DFT results

We ran MACE-MPA-0 (machine-learned potential) on Zn<sub>3</sub>Rh<sub>2</sub>IrZr<sub>3</sub> [No. 189] (remark: without LO-TO splitting) and found that its highest zone-center phonon is 195 cm-1.
When wurtzite aluminum antimonide ((0001)-plane biaxial strain: -0.75%) is calculated with AK13, the calculated smallest direct gap is 2.025 eV. In the lab, unstrained AlSb (zincblende, F-43m) shows a smallest direct gap of 2.2 eV (300 K).
We ran DFT (LDA) on PdKCsC<sub>2</sub> [No. 156] and found that its lowest optical phonon at the zone centre (negative if imaginary) is 37.49 cm⁻¹.
We ran DD-PBE0 on yttrium orthoaluminate [No. 155] and found that its calculated smallest direct gap is 6.927 eV.
We ran MACE-MPA-0 (machine-learned potential) on Nb<sub>3</sub>LiNa<sub>2</sub>O<sub>6</sub> [No. 8] and found that its volume is 11 Å³/atom.
When SnCdPb<sub>2</sub>Se<sub>4</sub> [No. 160] is calculated with optB88-vdW, the volume is 28 Å³/atom.
We ran AM05 on ZnCuGe [No. 216] and found that its formation energy is 0.0 eV/atom.
We ran revTPSS on La2Rh3Ni [R-3m] and found that its density of states within about 0.2 eV of the Fermi level is 0.572 states/eV per atom.
We ran DFT (PBEsol) on ScBC [No. 194] and found that its resistivity times mean free path, ρλ (along c) is 17.02 10⁻¹⁶ Ω m².
When FeSi2 [P4/mmm] (-1.6% biaxial strain in the (001) plane) is calculated with DFT (PBEsol), the density of states within about 0.2 eV of the Fermi level is 0.377 states/eV per atom, the mean Fermi velocity is 2.709 10⁵ m/s, the energy relative to the unstrained cell is 8.221 meV/atom and the mean in-plane stress, positive in tension is -6.913 GPa.
When TiZrNi<sub>2</sub>O<sub>6</sub> [No. 146] is calculated with PBEsol+DMFT, the largest lasting moment of a d shell in the paramagnet is 1.871 μB and the largest instantaneous moment of a d shell is 1.908 μB.
We ran DFT (PBEsol) on MgSi<sub>4</sub> [No. 87] and found that its resistivity at 300 K is 13 μΩ cm.